Calculated properties

* ZrSn2SiO8 (space group Cmm2, orthorhombic): MACE-MPA-0 (machine-learned potential) (remark: without LO-TO splitting) maximum zone-center phonon frequency (no LO-TO splitting) 774 cm-1